HSE06 on r²SCAN geometries gives an O atom (bonded to 2 In, 1 Ga and 1 Zn; 3.95 Å from the defect) at interstitial H (charge -1; as H on metal; nearest metals In at 1.9 Å, In at 1.9 Å, In at 2.5 Å, In at 2.8 Å and Zn at 3.3 Å) in In-Ga-Zn oxide (amorphous, 5:1:3 metal atomic ratio) (remark: such values missed their lab check; a learned potential made the glass; usually not the lowest form at this charge) a NQCC C_Q for ¹⁷O of -2.86 MHz. DFT (r2SCAN) gives Al impurity at the (10-12) symmetric tilt boundary with [1-210] tilt axis in hexagonal close-packed Ru (solute on the Ru site 1.3 Å away from the interface plane, boundary area of 0.69 nm² per solute atom) (remark: this method missed its lab check) a segregation energy relative to a substitutional site in bulk Ru (negative = favorable segregation) of -0.25 eV. r²SCAN-D4//ωB97X-D3(BJ) gives gaseous Te(CF3)Cl (name: chloro(trifluoromethyl)tellurium) (remark: not checked against measurements) a vertical ionization energy of 9.03 eV, an IE_ad of 8.88 eV, an EA (vertical) of 1.02 eV, an AEA of 2.15 eV and a vertical photodetachment energy of the anion of 3.46 eV. LAK on r²SCAN geometries gives a Ga atom (bonded to 4 O; 3.52 Å from the defect) at an O vacancy holding one H (charge +1; as H on metal; the missing O was bonded to 1 In, 1 Ga and 1 Zn; nearest metals Ga at 1.6 Å, Zn at 2.1 Å, In at 2.5 Å, Zn at 3.0 Å and In at 3.6 Å) in underdense amorphous InGaZnO₄ of density 5.24 g/cm³ (remark: such values missed their lab check; a learned potential made the glass) a ⁷¹Ga quadrupole coupling constant (C_Q) of 11.0 MHz. DFT (r2SCAN) gives (011)-twinned MnP-type NiSi with Ni replaced by Al at the twin boundary (solute coverage 3.01 atoms/nm²) a shortest Al–Ni interatomic distance of 2.48 Å, a shortest Al–Si interatomic distance of 2.49 Å, a Bader charge of the Al solute of 2.05 e and an additional expansion perpendicular to the boundary plane vs. the clean boundary of 0.22 Å. DFT-PBEsol gives the band of the bend of SiH bonded to three Si (mixed with the wag of PH2 bonded to Si; 7 modes per cell) at the reacting site after the step PH3(g) → PH2* + H* (at two bonded surface atoms (bare Si and bare Si)) on H/Si(110) (H-capped everywhere but the reacting site) (cell covering 1.3 square nanometres) (remark: not checked against measurements; the product may have lower forms) a surface-normal component of the infrared intensity per cell of 3.8 km/mol. DFT (r2SCAN) gives a Ga atom (bonded to 4 O at 1.82 to 1.87 Å) in In-Ga-Zn oxide (amorphous, 1:2:1 metal atomic ratio) (no defects, quench #1) (remark: such values missed their lab check; a learned potential made the glass; the sign means little, as η is near 1) a ⁷¹Ga quadrupole coupling constant (C_Q) of -13.4 MHz and an electric field gradient asymmetry parameter of 0.99. r²SCAN+rVV10 gives Ti substituting for Hf at the 180° domain wall on (100) in ferroelectric orthorhombic (Pca2_1) HfO₂ (defect of charge 0 at (0, 0, 0) in paraelectric parent coordinates, one per 51 Å² of wall, tetragonal pattern unreversed, polar layers unshifted) a shortest bond distance around Ti at the energetically preferred domain-wall site of 1.86 Å, a Ti Bader charge at the energetically favored wall site of 2.35 e, a shortest bond length of Ti in the energetically favored domain of 1.85 Å and a net atomic charge of Ti from Bader analysis, preferred domain of 2.36 e.